{"compound": "SiH3 adsorbed on the Si-terminated CoSi2(111) surface", "method": "rev-vdW-DF2", "shortest bond from adsorbate Si to surface Co [Å]": 2.38, "shortest bond from adsorbate Si to surface Si [Å]": 2.90, "Si-H bond length within the adsorbate [Å]": 1.50}